We ran HSE06 on orthorhombic Ba3GaSb3 in Cmce and found that its calculated minimum vertical gap between the valence and conduction bands is 0.66 eV and its calculated band gap including spin-orbit coupling is 0.46 eV. We ran HSE06 on triclinic Mg5InAl9Te20 in P1 and found that its calculated minimum vertical gap between the valence and conduction bands is 2.36 eV and its calculated band gap including spin-orbit coupling is 2.10 eV.